| Formula | Symmetry | System | Theory | Remark | Result |
|---|---|---|---|---|---|
| MoSi2 | I4/mmm | randomly placed P atoms on Si sites, 5.8 per 100 lattice sites, or 9% of the Si sites | DFT (PBEsol) | - | density 6.38 g/cm³; volume change from the perfect crystal with as many sites (uncertain by 0.5 points or more) -0.2 % |
| wurtzite Zn0.67Mg0.33O with Y on 8.33% of the cation sites and compensating vacancies on 4.17% of the cation sites | - | stress-free, one quasi-random Zn26Mg16Y4O48 cell | hybrid DFT (HSE06) | the same calculation in r2SCAN+rVV10 missed its lab check | optical permittivity perpendicular to c 3.32; optical permittivity along c 3.39 |
| 4H-silicon carbide | - | Au_Si, h configuration on the Si sublattice, M(q = -1) = 2 μ_B, M(q = -2) = 1 μ_B | DD-r²SCAN + one-dimensional multiphonon theory with HSE06 coupling | from an extrapolated curve; other routes probably dominate; such values missed their lab check badly, and real capture can be far faster | direct multiphonon capture cross-section at 300 K (electron capture at charge -1) 4.9e-22 cm² |
| (0001) surface of β-Si₃N₄ with NH₂ and NH coverages of 6.0 and 6.0 nm⁻² | - | Zn atom (bonded to 2 C, and to N of the surface) of intact adsorbed ZnMe2, coverage = 0.67/nm2 | HSE06 ΔSCF on r²SCAN+rVV10 geometries | its lab check passed, but had no case like this; its calibration, in a metal, may not carry over | core-level Zn 2p3/2 binding energy (from the vacuum level of the adsorbate-free surface, calibrated to one measured line) 1025.48 eV |
| a-InGaZnO₄ obtained at a quenching rate of 270 K ps⁻¹ | - | O atom (bonded to 2 In, 1 Ga and 1 Zn; 2.93 Å from the defect) at interstitial H (charge -1; as H on metal; nearest metals Zn at 1.6 Å, In at 1.9 Å, Zn at 2.9 Å, In at 3.1 Å and Ga at 3.2 Å) | DFT (r2SCAN) | not checked against measurements; a learned potential made the glass; usually not the lowest form at this charge; without the cell's charged background, about 0.2 eV higher per unit of positive charge; with the core hole its sign may differ | initial-state O 1s binding-energy shift (relative to its element's mean in the defect-free film) -0.05 eV; initial-state O 1s binding-energy shift (relative to the same atom without the defect) -0.10 eV |
| BaTaSe3 | P63/mmc | r2SCAN structure | r²SCAN + Boltzmann transport with a constant mean free path | not checked against measurements; without dispersion, so weakly bound layers or chains may lie too far apart | transverse orbital magnetoresistance Δρ/ρ (averaged over three axes, with field times mean free path at 100 T nm) 0.53 %; transverse orbital magnetoresistance Δρ/ρ (averaged over three axes, with field times mean free path at 1000 T nm) 26 %; longitudinal orbital magnetoresistance Δρ/ρ (averaged over three axes, with field times mean free path at 100 T nm) 0.096 %; longitudinal orbital magnetoresistance Δρ/ρ (averaged over three axes, with field times mean free path at 1000 T nm) 4.5 % |
| dehydrated a-SiO₂ (strained, exposed Si sites, 1.4 free OH nm⁻²) | - | surface Si atom (bonded to 4 O, and to C of the adsorbate; 1.5 Å below the adsorbate-free surface's top heavy atom) beside intact adsorbed 1,3-dimethylimidazol-2-ylidene, coverage = 0.69/nm2 | HSE06 ΔSCF on r²SCAN+rVV10 geometries | its lab check passed, but had no case like this; one small patch, and a learned potential made the glass; the surface is metastable, as it has a lower form | core-level Si 2p3/2 binding energy (from the vacuum level of the adsorbate-free surface, calibrated to one measured line) 108.77 eV; core-level Si 2p3/2 binding-energy shift (relative to the substrate's own line) -0.09 eV |
| HfSiO4 | I41/amd | vacancy of O next to a vacancy of Si, charge -1, spin 1/2, about C1 symmetry, nucleus: O with 1 Si at 1.62 Å and 2 Hf at 2.25 to 2.27 Å, 2.22 Å from the atom with the most spin | DD-PBE0 on HSE06 geometries | this charge is never the stable one | isotropic ¹⁷O hyperfine coupling a -79.0 MHz; axial ¹⁷O hyperfine coupling b (A∥ = a + 2b) -13.5 MHz; quadrupole coupling eQVzz/h of ¹⁷O -3.92 MHz; net spin on the atom (in its Voronoi cell) 0.081 electrons |